With DFT-HSE06, we obtain for a neutral H interstitial in YZr5N6 [C2/m] (36-atom cell, from the pure elements) (remark: doubtful: it includes the strain energy of another functional's geometry) a defect formation energy of 1.27 eV.
Calculations on the neutral O vacancy in zircon-type CrLuO4 (36-atom supercell, referenced to the pure elements) with DFT-HSE06 (remark: doubtful: it includes the strain energy of another functional's geometry) yield a defect formation energy of 3.09 eV.
Calculations on a neutral Cu vacancy (site 1 of 3) in PtCu6 [R-3m] (28-atom cell, Cu-rich) with SG4 (remark: doubtful: it includes the strain energy of another functional's geometry) yield a defect formation energy of 1.22 eV.
Calculations on a neutral Cu antisite on the Sc site in InCu2ScO4 [R-3m] (32-atom supercell, referenced to the pure elements) with MACE-MPA-0 (machine-learned potential) yield a defect formation energy of 7.92 eV.
With rVV10, we obtain for the neutral S vacancy (site 3 of 4) in MoZrS4 [P-3m1] (48-atom supercell, referenced to the pure elements) a defect formation energy of 3.44 eV.
With DFT-HSE06, we obtain for a neutral Se vacancy (next to 1 Ti and 2 Zr) in a sheet of ZrTi2Se6 (27-atom cell, from the pure elements) (remark: doubtful: it includes the strain energy of another functional's geometry) a defect formation energy of 2.86 eV.
Calculations on a neutral Mo vacancy (next to 3 S and 3 Se) in MoVS3Se [P3m1] (36-atom cell, from the pure elements) with r2SCAN+rVV10 (remark: doubtful: it includes the strain energy of another functional's geometry) yield a defect formation energy of 6.08 eV.
Calculations on a neutral W antisite on the Te site (next to 2 Mo and 1 W) in Mo3WSe6Te2 [Pm] (24-atom supercell, referenced to the pure elements) with r2SCAN+rVV10 yield a defect formation energy of 5.20 eV.
Calculations on a neutral As antisite on the Pt site (4-fold site) in Pt2BaAs2 [I4/mmm] (30-atom supercell, referenced to the pure elements) with DFT-r2SCAN yield a defect formation energy of 0.58 eV.
With DFT-r2SCAN, we obtain for the neutral Ni vacancy (site 4 of 4) in Ni8YLa3 [Cm] (36-atom supercell, referenced to the pure elements) a defect formation energy of 1.56 eV.
With DFT-r2SCAN, we obtain for the neutral Co vacancy in Ni4CoFe [Pmm2] (36-atom supercell, referenced to the pure elements) a defect formation energy of 1.76 eV.
Calculations on a neutral N vacancy (site 2 of 8) in Zn3In2Ge3N8 [Pm] (32-atom cell, from the pure elements) with vdW-DF2 (remark: doubtful: it includes the strain energy of another functional's geometry) yield a defect formation energy of 2.09 eV.